Computed values

| Crystal | Space group | Case | Method | Remark | Formation energy [eV] |
|---|---|---|---|---|---|
| tetragonal ordered CaIrGe₀.₅Si₀.₅ | P4mm | neutral Si-site vacancy (V_Si), pure-element reservoirs, 24-atom supercell | PBEsol | - | 3.42 |
| BaCuO2 | P3121 | neutral Ba vacancy, 36-atom cell, from the pure elements | r2SCAN+D3(BJ)-ATM | doubtful: it includes the strain energy of another functional's geometry | 6.33 |
| trigonal Zr₃PdCu₂Al₃ | P31m | neutral Cu on the Al site (Cu_Al), pure-element reservoirs, 27-atom supercell | rVV10 | doubtful: it includes the strain energy of another functional's geometry | 1.08 |
| rhombohedral cesium lead trifluoride | - | neutral F-site vacancy (V_F), pure-element reservoirs, 30-atom supercell | SevenNet-0 (machine-learned potential) | doubtful | 4.05 |
| monoclinic Pb₂CdSnSe₄ | P2/m | neutral Se on the Cd site (Se_Cd), pure-element reservoirs, 32-atom supercell | MS1 | doubtful: it includes the strain energy of another functional's geometry | 1.83 |
| ZrPtIn5 | P4/mmm | neutral In vacancy (11-fold site), 28-atom cell, from the pure elements | r2SCAN+SOC | doubtful: it includes the strain energy of another functional's geometry | 0.22 |
| tetragonal Li₂CaHfF₈ | I-4 | neutral H in an interstitial position (Hᵢ), pure-element reservoirs, 24-atom supercell | SevenNet-0 (machine-learned potential) | - | 2.69 |
| orthorhombic ordered Si₀.₅Ge₀.₂Sn₀.₃ | Imm2 | neutral Ge-site vacancy (V_Ge) (next to 4 Si), pure-element reservoirs, 30-atom supercell | r2SCAN+rVV10 | - | 3.70 |
| tetragonal TiCoAgAl | P4mm | neutral Al on the Ag site (Al_Ag), pure-element reservoirs, 32-atom supercell | LDA | doubtful: it includes the strain energy of another functional's geometry | -0.13 |
| hexagonal Rh₆B₂Sn₃Bi₂ | P-62m | neutral B-site vacancy (V_B) (site 2 of 2), pure-element reservoirs, 26-atom supercell | BEEF-vdW | doubtful: it includes the strain energy of another functional's geometry | 1.21 |
| cubic CuInGa₄O₈ | F-43m | neutral Ga-site vacancy (V_Ga), pure-element reservoirs, 28-atom supercell | PBEsol | - | 5.17 |
| ordered GaTe₀.₂₅Se₀.₂₅S₀.₅ | - | neutral Ga-site vacancy (V_Ga) (next to 1 Ga, 2 S and 1 Te) in a sheet, pure-element reservoirs, 32-atom supercell | MACE-MPA-0+D3(BJ) (machine-learned potential) | - | 1.84 |
| Zn7S5SeTe | R3m | neutral Se-on-S antisite (site 1 of 5), 42-atom cell, from the pure elements | r2SCAN+D3(BJ)-ATM | doubtful: it includes the strain energy of another functional's geometry | 0.32 |
| MgCd2S2Se | Cm | neutral Mg interstitial, 36-atom cell, from the pure elements | PET-OMAD-S (machine-learned potential) | - | 1.01 |
| orthorhombic NbWTi₂O₈ | Cmm2 | neutral Nb on the Ti site (Nb_Ti) (site 2 of 2), pure-element reservoirs, 24-atom supercell | r²SCAN | - | 1.42 |
| cubic V₂WFe | Fm-3m | neutral W on the Fe site (W_Fe), pure-element reservoirs, 32-atom supercell | MACE-MPA-0 (machine-learned potential) | - | 0.18 |